hybrid DFT (HSE06) run on wurtzite GaN (space group P63mc), B on Ga's site next to Li on Ga's site, charge -1, spin 1/2, about C1 symmetry, nucleus: N with 1 B at 1.65 Å and 3 Ga at 2.00 to 2.01 Å, 2.51 Å from the atom with the most spin finished: ¹⁴N Fermi contact hyperfine constant = 15.7 MHz, dipolar hyperfine coupling T of ¹⁴N (A∥ = A_iso + 2T) = 4.02 MHz, ¹⁴N nuclear quadrupole coupling constant = 0.88 MHz, asymmetry parameter η = 0.36, net spin within the atom's Voronoi cell = 0.075 electrons, l = 0 projected spin population in the atom's PAW sphere = 0.006 electrons
DFT (r2SCAN) run on CuGaP2Se6 monolayer, CuInP2S6 structure type, antipolar, every other row of unit cells flipped, at the polar lattice constant (remark: not checked against measurements) finished: relative energy with respect to the polar structure = -47.7 meV per 10-atom cell